Computed values

titanium arsenide (TiAs) (space group Fm-3m) was studied in DFT (LDA), where its volume equals 16.4 Å3/atom.
Ga2Te5 (space group I4/m) was studied in DFT (r2SCAN), where its volume equals 32.8 Å3/atom.
Within PBE+D3(BJ), the titanium vanadium tin selenide Ti2VSnSe8 (space group P-3m1) (-3.6% isotropic strain within the (0001) plane) is found to have a volume of 20.6 Å3/atom.
Within DFT (PBEsol), the chromium aluminum boride Cr2AlB2 (space group Cmmm) (-0.5% isotropic strain within the (100) plane) is found to have a volume of 9.2 Å3/atom.